Computed values

1. Fe11Si5 (space group Pm-3m): HSE06 theoretical energy gap 0.0 eV
2. Ti5Mo4 (space group P-3m1): MS-B86bl DOS within ~0.2 eV of EF 1.130 states/eV per atom